intermetallic SrAu2 in #191 was studied in PBEsol (remark: without LO-TO splitting), where its ω_max(Γ) equals 128 1/cm.